DFT results

tetragonal Ag2BeSnS4 (I-4), point defect Sn_Be, Δμ at the growth limit of lowest defect ΔHf by r2SCAN with HSE06 band edges (remark: further charges may be stable) => defect formation energy at mid-gap 1.15 eV